DFT-HSE06 gives Zn2SnTe3 (P-3m1) an average volume per atom of 26.1 A^3/atom.
DFT-HSE06 gives Ru$_3$Si$_2$B$_2$ (Cmmm) a density of states within about 0.2 eV of the Fermi energy of 0.175 states/eV per atom.
PET-OMat-S (machine-learned potential) predicts that GaAl$_4$N$_2$As$_3$ (I$\bar{4}$m2) (at 3 GPa) has an average volume per atom of 16.8 A^3/atom.
vdW-DF predicts that C$_5$H$_5$N$_3$O (P$\bar{1}$) has a calculated band gap of 2.29 eV.
revPBE0 predicts that monoclinic Na3RuF7 (Cm, no. 8) has a magnetic moment of 0.18 μB per atom.
SevenNet-0 (machine-learned potential) gives the palladium nickel copper antimonide PdNiCuSb (Pmmm) an average volume per atom of 14.9 A^3/atom.
DFT-PBEsol gives the cobalt silicide Co$_3$Si$_2$ (R$\bar{3}$m) a magnetic moment of 0.12 μB per atom.
DFT-r2SCAN predicts that intermetallic ReCoIn (I4mm) has an incompressibility of 193 GPa.
r2SCAN+rVV10 gives PbCO3 (Pmmn) a calculated lowest direct bandgap of 4.185 eV. In experiments on PbCO3 (Pnma), the band gap is 4.4 eV.
PET-OMat-S (machine-learned potential) gives the strontium titanium osmium oxide Sr$_2$TiOsO$_6$ (Fm$\bar{3}$m) an incompressibility of 180 GPa.
DFT-r2SCAN gives the potassium tungsten oxide K$_4$WO$_5$ (I4) (+1% equibiaxial strain in (110)) an average volume per atom of 17.8 A^3/atom.
mBEEF gives the lead tin zinc telluride Pb$_2$SnZnTe$_4$ (P4/mmm) (at 6 GPa) a density of states within about 0.2 eV of the Fermi energy of 0.191 states/eV per atom.
optB88-vdW gives RbCuF6 (R-3m) (on the lattice of RbAgF6) (remark: doubtful: the gap is so narrow that the bands may be inverted) a harmonic average of the effective mass of holes over crystal directions of 4.620 m0.
DFT-PBEsol gives RbFeF6 (R-3m) (spins parallel) (remark: doubtful) a calculated band gap of 1.47 eV.
DFT-r2SCAN gives SrAl2TiO6 (R32) a mass per unit volume of 4.707 g/cm^3, a nearest-neighbor distance averaged over all atoms of 1.909 angstrom, an a of 5.193 angstrom, a c lattice constant of 12.94 angstrom and a Ti-site bond length averaged over the 3 nearest neighbours of 1.911 angstrom.
MS0 predicts that intermetallic TiMnFe$_4$ (F$\bar{4}$3m) ([001], [110] shear strain component = +2.25%) (remark: doubtful) has a magnetic moment of 1.70 μB per atom.
r2SCAN+D3(BJ) gives the copper aluminum gallium selenide Cu$_3$Al$_2$GaSe$_6$ (C2) (remark: doubtful: the cells may differ in a second way, such as a distortion that only some of them made, so their differences needn't come from the stated change) an average electron effective mass of 0.25 m0.
optB88-vdW predicts that C$_2$N$_2$S$_4$ (P2$_1$/c) (remark: doubtful: it includes the strain energy of another functional's geometry) has a heat of formation of 0.26 eV per atom.
HSE06+D3(BJ) gives Ag2Bi2ZrO4Se2 (I4/mmm) a calculated band gap of 1.38 eV.
DFT-r2SCAN predicts that Pb$_3$CdSSe$_3$ (Imm2) (+2% strain along [100], no Poisson relaxation) (remark: doubtful) has an average electron effective mass of 0.43 m0.
DFT-PBEsol predicts that the tantalum vanadium carbide Ta$_7$VC$_4$ (Pm) has a heat of formation of -0.62 eV per atom.
DFT-HSE06 predicts that Pb$_4$GeTe$_5$ (I4) has a calculated band gap of 1.30 eV.
DFT-r2SCAN predicts that intermetallic MgZrPdZn (F$\bar{4}$3m) has a heat of formation of -0.52 eV per atom.
r2SCAN+D3(BJ) gives 1T-NbSe$_2$ (uniaxial strain ∥ [1$\bar{1}$00]: +1.2%) an average strain perpendicular to the loading direction of -0.259 %.